According to SevenNet-0 (machine-learned potential), cubic HfO2 (space group Fm-3m) has a relative total energy (Pca21 phase taken as zero) of 60.11 meV per atom.